Computed values

We ran HSE06@PBE on a 2D sheet of NbOBrI (+1.5% biaxial strain in its plane) and found that its calculated minimum direct energy gap is 2.039 eV.
When HgPbSe2 [P3m1, trigonal] is calculated with PBE0, the calculated bandgap energy is 1.70 eV.
We ran GGA-PBEsol on A-type Eu2O3 [P-3m1] and found that its ρ is 8.329 g/cm^3, its mean nearest-neighbor separation is 2.313 angstrom, its a-axis lattice constant is 3.735 angstrom, its cell length c is 5.808 angstrom and its average Eu-site bond length (7 nearest neighbors) is 2.404 angstrom. As measured, Eu2O3 (Ia-3) has a density of 7.42 g/cm³ (approximate).
When 2H-Si0.5Ge0.5 (+1.2% uniaxial strain along [11-20]) is calculated with GGA-PBEsol, the mean strain normal to the load axis is -0.216 %.